Compound & Space group & Method & Result \\
\hline
Sr$_2$YPt$_4$In$_3$ & #115 & DFT-r2SCAN & imaginary dielectric function ε$_2$ (interband only) at 3 eV 8.1; imaginary dielectric function ε$_2$ (interband only) at 5 eV 4.8 \\
HfTi$_2$NbC$_4$ & #10 & DFT-r2SCAN & imaginary dielectric function ε$_2$ (interband only) at 3 eV 17; imaginary dielectric function ε$_2$ (interband only) at 5 eV 11 \\
NbPd$_6$Ga & #123 & DFT-r2SCAN & imaginary dielectric function ε$_2$ (interband only) at 3 eV 19; imaginary dielectric function ε$_2$ (interband only) at 5 eV 7.2 \\
ScPd3Pt & C2/m & DFT-r2SCAN & imaginary dielectric function ε$_2$ (interband only) at 0.5 eV 84; imaginary dielectric function ε$_2$ (interband only) at 0.75 eV 46; imaginary dielectric function ε$_2$ (interband only) at 1 eV 36; imaginary dielectric function ε$_2$ (interband only) at 1.25 eV 29; imaginary dielectric function ε$_2$ (interband only) at 1.5 eV 26; imaginary dielectric function ε$_2$ (interband only) at 2 eV 22 \\
Sr$_2$PtScO$_6$ & #225 & DFT-r2SCAN & imaginary dielectric function ε$_2$ (interband only) at 3 eV 0.30; imaginary dielectric function ε$_2$ (interband only) at 5 eV 2.8 \\
RuRhAl2 & P4/mmm & DFT-r2SCAN & imaginary dielectric function ε$_2$ (interband only) at 3 eV 11; imaginary dielectric function ε$_2$ (interband only) at 5 eV 5.3 \\
LaMg$_2$GeSi & #107 & DFT-r2SCAN & imaginary dielectric function ε$_2$ (interband only) at 3 eV 14; imaginary dielectric function ε$_2$ (interband only) at 5 eV 7.6 \\
ScCoAl$_3$ & #62 & DFT-r2SCAN & imaginary dielectric function ε$_2$ (interband only) at 3 eV 15; imaginary dielectric function ε$_2$ (interband only) at 5 eV 11 \\
ZnGa$_5$Al$_4$ & #79 & DFT-r2SCAN & imaginary dielectric function ε$_2$ (interband only) at 0.5 eV 189; imaginary dielectric function ε$_2$ (interband only) at 0.75 eV 146; imaginary dielectric function ε$_2$ (interband only) at 1 eV 98; imaginary dielectric function ε$_2$ (interband only) at 1.25 eV 79; imaginary dielectric function ε$_2$ (interband only) at 1.5 eV 60; imaginary dielectric function ε$_2$ (interband only) at 2 eV 26 \\
CaAuScSe$_3$ & #11 & DFT-r2SCAN & imaginary dielectric function ε$_2$ (interband only) at 0.5 eV 1.8; imaginary dielectric function ε$_2$ (interband only) at 0.75 eV 1.2; imaginary dielectric function ε$_2$ (interband only) at 1 eV 1.9; imaginary dielectric function ε$_2$ (interband only) at 1.25 eV 3.3; imaginary dielectric function ε$_2$ (interband only) at 1.5 eV 2.8; imaginary dielectric function ε$_2$ (interband only) at 2 eV 4.1 \\
CaPd$_2$Sn & #59 & DFT-r2SCAN & imaginary dielectric function ε$_2$ (interband only) at 3 eV 7.5; imaginary dielectric function ε$_2$ (interband only) at 5 eV 6.7 \\
W$_3$Ge & #223 & DFT-r2SCAN & imaginary dielectric function ε$_2$ (interband only) at 3 eV 27; imaginary dielectric function ε$_2$ (interband only) at 5 eV 15 \\
BaBr3 & P21/m & r2SCAN+rVV10 & imaginary dielectric function ε$_2$ (interband only) at 0.5 eV 0.00; imaginary dielectric function ε$_2$ (interband only) at 0.75 eV 0.00; imaginary dielectric function ε$_2$ (interband only) at 1 eV 0.00; imaginary dielectric function ε$_2$ (interband only) at 1.25 eV 0.00; imaginary dielectric function ε$_2$ (interband only) at 1.5 eV 0.02; imaginary dielectric function ε$_2$ (interband only) at 2 eV 0.11 \\
La2SeS & R-3m & r2SCAN+rVV10 & imaginary dielectric function ε$_2$ (interband only) at 0.5 eV 68; imaginary dielectric function ε$_2$ (interband only) at 0.75 eV 40; imaginary dielectric function ε$_2$ (interband only) at 1 eV 13; imaginary dielectric function ε$_2$ (interband only) at 1.25 eV 5.6; imaginary dielectric function ε$_2$ (interband only) at 1.5 eV 3.4; imaginary dielectric function ε$_2$ (interband only) at 2 eV 1.9 \\
MgBi$_2$ & #63 & r2SCAN+rVV10 & imaginary dielectric function ε$_2$ (interband only) at 3 eV 17; imaginary dielectric function ε$_2$ (interband only) at 5 eV 7.3 \\
La$_8$Zn$_2$Al & #12 & DFT-r2SCAN & imaginary dielectric function ε$_2$ (interband only) at 3 eV 9.2; imaginary dielectric function ε$_2$ (interband only) at 5 eV 4.3 \\
HfAgAuIn & F-43m & DFT-r2SCAN & imaginary dielectric function ε$_2$ (interband only) at 3 eV 14; imaginary dielectric function ε$_2$ (interband only) at 5 eV 9.2 \\
BaSrCa2Pd & P4/mmm & DFT-r2SCAN & imaginary dielectric function ε$_2$ (interband only) at 0.5 eV 40; imaginary dielectric function ε$_2$ (interband only) at 0.75 eV 29; imaginary dielectric function ε$_2$ (interband only) at 1 eV 23; imaginary dielectric function ε$_2$ (interband only) at 1.25 eV 20; imaginary dielectric function ε$_2$ (interband only) at 1.5 eV 13; imaginary dielectric function ε$_2$ (interband only) at 2 eV 7.7 \\
Sc2Zr2SbAs & I4mm & DFT-r2SCAN & imaginary dielectric function ε$_2$ (interband only) at 0.5 eV 63; imaginary dielectric function ε$_2$ (interband only) at 0.75 eV 48; imaginary dielectric function ε$_2$ (interband only) at 1 eV 25; imaginary dielectric function ε$_2$ (interband only) at 1.25 eV 20; imaginary dielectric function ε$_2$ (interband only) at 1.5 eV 18; imaginary dielectric function ε$_2$ (interband only) at 2 eV 15 \\
Pd5Pt4Al4 & I4/m & DFT-r2SCAN & imaginary dielectric function ε$_2$ (interband only) at 0.5 eV 83; imaginary dielectric function ε$_2$ (interband only) at 0.75 eV 37; imaginary dielectric function ε$_2$ (interband only) at 1 eV 34; imaginary dielectric function ε$_2$ (interband only) at 1.25 eV 28; imaginary dielectric function ε$_2$ (interband only) at 1.5 eV 23; imaginary dielectric function ε$_2$ (interband only) at 2 eV 18 \\
In$_2$Bi & #63 & r2SCAN+rVV10 & imaginary dielectric function ε$_2$ (interband only) at 3 eV 10; imaginary dielectric function ε$_2$ (interband only) at 5 eV 3.1 \\
Zr3RuIr2 & Cmmm & DFT-r2SCAN & imaginary dielectric function ε$_2$ (interband only) at 0.5 eV 48; imaginary dielectric function ε$_2$ (interband only) at 0.75 eV 31; imaginary dielectric function ε$_2$ (interband only) at 1 eV 20; imaginary dielectric function ε$_2$ (interband only) at 1.25 eV 18; imaginary dielectric function ε$_2$ (interband only) at 1.5 eV 19; imaginary dielectric function ε$_2$ (interband only) at 2 eV 23 \\
TiZnGaAl & #47 & DFT-r2SCAN & imaginary dielectric function ε$_2$ (interband only) at 3 eV 14; imaginary dielectric function ε$_2$ (interband only) at 5 eV 17 \\
TiVGeN & #164 & DFT-r2SCAN & imaginary dielectric function ε$_2$ (interband only) at 3 eV 12; imaginary dielectric function ε$_2$ (interband only) at 5 eV 11 \\